DFT results

Task: estimate the vdW-DF2 result for Sr2LuRuO6 [P4/mmm, no. 123] (remark: not the ground state; doubtful: it includes the strain energy of another functional's geometry).
Answer: formation energy -2.7 eV/atom

Task: estimate the r²SCAN+rVV10 result for SrMgAuSi2 [I-4m2, no. 119].
Answer: formation energy -0.5 eV/atom